Calculations on Hf vacancy in perovskite SrHfS3 in Pnma with HSE06 yield a (4+/2+) thermodynamic transition level above the valence band edge of 0.56 eV, a (4+/2+) thermodynamic transition level below the conduction band edge of 1.77 eV, a (2+/0) thermodynamic transition level above the valence band edge of 0.85 eV, a (2+/0) thermodynamic transition level below the conduction band edge of 1.48 eV, a (0/4-) thermodynamic transition level above the valence band edge of 1.36 eV and a (0/4-) thermodynamic transition level below the conduction band edge of 0.96 eV.

With HSE06, we obtain for the B–C complex (B$_{Si}$–C$_{Si}$) in alpha-quartz SiO$_{2}$ an acceptor ionization energy (0/-) of 3.05 eV and a (0/-) thermodynamic transition level below the conduction band edge of 4.73 eV.